Simulation summary

monoclinic Bi$_2$RuFeO$_6$ (C2/m, #12) was studied in MACE-MPA-0 (machine-learned potential) (remark: without LO-TO splitting), where its highest zone-center phonon frequency equals 577 cm⁻¹. Within PET-OMat-S (machine-learned potential), tetragonal Cr$_5$Mo$_2$ (I4/mmm, #139) (remark: without LO-TO splitting) is found to have a highest zone-center phonon frequency of 318 cm⁻¹. Within PET-OMat-S (machine-learned potential), trigonal CaMgCo$_2$Si$_2$ (P-3m1, #164) (remark: without LO-TO splitting) is found to have a highest zone-center phonon frequency of 386 cm⁻¹. Within MACE-MPA-0 (machine-learned potential), In2NbBr6 (C2/m) (remark: without LO-TO splitting) is found to have a highest zone-center phonon frequency of 196 cm⁻¹. Within PET-OMat-S (machine-learned potential), orthorhombic FePt$_2$B (Pnma, #62) (remark: without LO-TO splitting) is found to have a highest zone-center phonon frequency of 551 cm⁻¹. Within PET-OMat-S (machine-learned potential), tetragonal Hf$_4$Fe$_2$IrRh (P4/mmm, #123) (remark: without LO-TO splitting) is found to have a highest zone-center phonon frequency of 186 cm⁻¹. Within rVV10, monoclinic C$_4$H$_7$N$_3$Te$_2$ (P2$_1$/c, #14) (remark: without LO-TO splitting) is found to have a highest zone-center phonon frequency of 3277 cm⁻¹. Within GGA-PBEsol, orthorhombic RbHg$_2$AlTe$_4$ (I222, #23) (remark: without LO-TO splitting) is found to have a highest zone-center phonon frequency of 313 cm⁻¹. Ga5AlN3As3 (P3m1) was studied in SevenNet-0 (machine-learned potential) (remark: without LO-TO splitting), where its highest zone-center phonon frequency equals 458 cm⁻¹. Ca4P2ClI (R-3m) was studied in PET-OMat-S+D3(BJ) (machine-learned potential) (remark: without LO-TO splitting), where its highest zone-center phonon frequency equals 318 cm⁻¹. Within r²SCAN+D3(BJ), monoclinic C$_4$H$_6$O (C2/c, #15) (remark: without LO-TO splitting) is found to have a highest zone-center phonon frequency of 3138 cm⁻¹. Within rVV10, C3F6 (P-1) (at 4 GPa) (remark: without LO-TO splitting) is found to have a highest zone-center phonon frequency of 1767 cm⁻¹. monoclinic Sn$_2$Hg$_2$SeTe$_3$ (C2/m, #12) was studied in PET-MAD-S 1.6 (machine-learned potential) (remark: without LO-TO splitting), where its highest zone-center phonon frequency equals 122 cm⁻¹. Cs₂RuF₆ (P3̄m1) was studied in SevenNet-l3i5 (machine-learned potential) (remark: without LO-TO splitting), where its highest zone-center phonon frequency equals 547 cm⁻¹. Within GGA-PBEsol, tetragonal Sc$_2$OsAu (P4/mmm, #123) (remark: without LO-TO splitting) is found to have a highest zone-center phonon frequency of 314 cm⁻¹. monoclinic K$_3$InH$_2$F$_4$ (C2/m, #12) was studied in PET-MAD-S 1.6 (machine-learned potential) (remark: without LO-TO splitting), where its highest zone-center phonon frequency equals 1671 cm⁻¹. Within HSE06, tetragonal Cu$_2$NiSn (P4/mmm, #123) (-1.5% uniaxial strain parallel to [110]) (remark: without LO-TO splitting) is found to have a highest zone-center phonon frequency of 225 cm⁻¹. rhombohedral V$_6$GaN (R-3, #148) was studied in MACE-MPA-0 (machine-learned potential) (remark: without LO-TO splitting), where its highest zone-center phonon frequency equals 458 cm⁻¹. Within vdW-DF-cx, hexagonal TaSn (P6$_3$/mmc, #194) (remark: without LO-TO splitting) is found to have a highest zone-center phonon frequency of 232 cm⁻¹. Within HSE06, tetragonal BaCaP (P4/nmm, #129) (remark: without LO-TO splitting) is found to have a highest zone-center phonon frequency of 242 cm⁻¹. tetragonal Au$_2$InSb (P4/mmm, #123) was studied in GGA-PBEsol (remark: without LO-TO splitting), where its highest zone-center phonon frequency equals 134 cm⁻¹. Within PET-OMat-S (machine-learned potential), orthorhombic La$_3$RuSn (Fmmm, #69) (remark: without LO-TO splitting) is found to have a highest zone-center phonon frequency of 160 cm⁻¹. Within SevenNet-l3i5 (machine-learned potential), tetragonal BaCaMo$_2$O$_8$ (I-4, #82) (remark: without LO-TO splitting) is found to have a highest zone-center phonon frequency of 854 cm⁻¹. Within SevenNet-0 (machine-learned potential), monoclinic KH$_3$Cu$_2$S$_2$O$_{10}$ (C2/m, #12) (remark: without LO-TO splitting) is found to have a highest zone-center phonon frequency of 3447 cm⁻¹.